Calculated properties

Mn6CN2 (P-31m) / r²SCAN+rVV10 / density of states within about 0.4 eV of the Fermi level 0.524 states/eV per atom / spin polarisation near the Fermi level -10.01 % / largest spin moment on one atom 2.491 μB
Ta3MoC2 (P3m1), neutral molybdenum vacancy (VMo), 24-atom cell / r²SCAN / density of states within about 0.4 eV of the Fermi level 0.360 states/eV per atom
PtSTe (C2/m) / HSE06 / density of states within about 0.4 eV of the Fermi level 0.169 states/eV per atom
Fe3CoPd2Ni6 (Pm) / r²SCAN / density of states within about 0.4 eV of the Fermi level 0.566 states/eV per atom / spin polarisation near the Fermi level -50.11 % / largest spin moment on one atom 3.284 μB
Ba2Pt3Ga (Pmm2) / HSE06 / density of states within about 0.4 eV of the Fermi level 0.381 states/eV per atom
AuAg3 (Pnma), Ga substituting for Au, 1 in 8 / r²SCAN / density of states within about 0.4 eV of the Fermi level 0.259 states/eV per atom
Nb5Co5RuPt (Imm2) / r²SCAN / density of states within about 0.4 eV of the Fermi level 0.697 states/eV per atom / spin polarisation near the Fermi level 24.03 % / largest spin moment on one atom 1.579 μB
Sc6RhAs2 (P31m) / PBEsol / density of states within about 0.4 eV of the Fermi level 1.162 states/eV per atom
Hf4Zr3N8 (C2/m), neutral interstitial boron (B_i), 30-atom cell / HSE06 / density of states within about 0.4 eV of the Fermi level 0.203 states/eV per atom
Mn2Ni3Ge (R-3m), neutral O interstitial, 24-atom cell / r²SCAN+rVV10 / density of states within about 0.4 eV of the Fermi level 0.491 states/eV per atom / spin polarisation near the Fermi level -10.66 % / net spin moment of the cell 35.44 μB / largest spin moment on one atom 3.999 μB
TaZn3 (P63/mmc), manganese on the tantalum site (MnTa) (site 2 of 2), 1 in 12 / r²SCAN / density of states within about 0.4 eV of the Fermi level 0.338 states/eV per atom / spin polarisation near the Fermi level 4.47 % / net spin moment of the cell 2.523 μB / largest spin moment on one atom 3.563 μB
Ti3Rh4Au (R-3m), neutral gold-on-rhodium antisite (AuRh) (11-fold site), 32-atom cell / PBEsol / density of states within about 0.4 eV of the Fermi level 0.797 states/eV per atom
Ru7Co3 (P-6m2), gallium on the cobalt site (GaCo) (site 2 of 2), 11.1% Ga / r²SCAN+rVV10 / density of states within about 0.4 eV of the Fermi level 0.892 states/eV per atom / spin polarisation near the Fermi level -10.56 % / net spin moment of the cell 13.17 μB / largest spin moment on one atom 1.767 μB
NbMoSn2S8 (Pmm2), neutral sulfur vacancy (VS) (next to 1 Nb and 2 Sn), 24-atom cell / rVV10 / density of states within about 0.4 eV of the Fermi level 0.273 states/eV per atom
Mg2Si (Pnma), Sn substituting for Si, 1 in 16 / MS-PBEl / density of states within about 0.4 eV of the Fermi level 0.188 states/eV per atom
Y5Ge3 (P63/mcm), zinc on the germanium site (ZnGe), 1 in 12 / r²SCAN+SOC / density of states within about 0.4 eV of the Fermi level 0.576 states/eV per atom
Zr3Pt2AuAl3 (P31m) / HSE06 / density of states within about 0.4 eV of the Fermi level 0.396 states/eV per atom
MgAu2Sn (P4/mmm) / EV93 / density of states within about 0.4 eV of the Fermi level 0.330 states/eV per atom
Ca5Y3S8 (R-3m), neutral interstitial nitrogen (N_i), 32-atom cell / r²SCAN / density of states within about 0.4 eV of the Fermi level 0.182 states/eV per atom
LaSc2Ga2 (I4/mmm), zirconium on the scandium site (ZrSc), 1 in 10 / r²SCAN+SOC / density of states within about 0.4 eV of the Fermi level 0.903 states/eV per atom
Zr5Ni3 (P-4m2) / HSE06 / density of states within about 0.4 eV of the Fermi level 0.608 states/eV per atom
infinite-layer CaFeO2 (P4/mmm) / PBEsol / density of states within about 0.4 eV of the Fermi level 0.625 states/eV per atom / spin polarisation near the Fermi level -98.00 % / largest spin moment on one atom 3.541 μB / energy of mixing from CaO and FeO in the Fm-3m structure 126.4 meV/atom
AgGa2Al5 (C2/m), neutral gallium vacancy (VGa), 32-atom cell / optB86b-vdW / density of states within about 0.4 eV of the Fermi level 0.368 states/eV per atom
Nb2WS5Se (Cm), neutral tungsten vacancy (VW), 36-atom cell / rev-vdW-DF2 / density of states within about 0.4 eV of the Fermi level 0.570 states/eV per atom